{"compound": "monoclinic Ti8Al2Pb3N4", "space_group": "Pm", "method": "DFT-r2SCAN", "cell volume per atom [Å³/atom]": 15.0}
{"compound": "Ra5BiSc2O7", "space_group": "P4/mmm", "method": "DFT-r2SCAN", "cell volume per atom [Å³/atom]": 21.7}